Computed values

r2SCAN on r2SCAN+rVV10 geometries predicts that reacted XeF2 (split into Xe (with no bond to the surface), HF (with H from the slab, with no bond to the surface) and F (on Si)) on 4H-SiC(0001), with one H on each top Si atom (coverage 1.02 per nm²) (remark: other products may be lower) has an adsorption-induced vacuum level shift ΔE_vac (relative to the surface without adsorbate) of 0.67 eV.